B₉O (C2/m) / DFT (r2SCAN) / magnetization M: 0.00 μB/atom
TlBi₂Cl₇ (P1̄) / HSEsol / mean atomic volume: 29.2 Å³ per atom